Calculated properties

crystal; case; functional; remark; IE of occupied level 16, numbered from the top with degenerate levels merged [eV]; IE of occupied level 17, numbered from the top with degenerate levels merged [eV]; IE of occupied level 18, numbered from the top with degenerate levels merged [eV]; IE of occupied level 19, numbered from the top with degenerate levels merged [eV]; IE of occupied level 20, numbered from the top with degenerate levels merged [eV]
gaseous SiH(NiPr2); name: (diisopropylamido)hydridosilicon; G0W0@ωB97X-D3(BJ)//ωB97X-D3(BJ); not checked against measurements; 20.1; 22.5; 23.6; 25.1; 27.9